Compound  Symmetry  Method  Density of states at the Fermi energy [per eV per atom]
TiVAg  I4/mmm, no. 139  DFT-r2SCAN  0.83
HfZrMnCo  F-43m  DFT-r2SCAN  0.39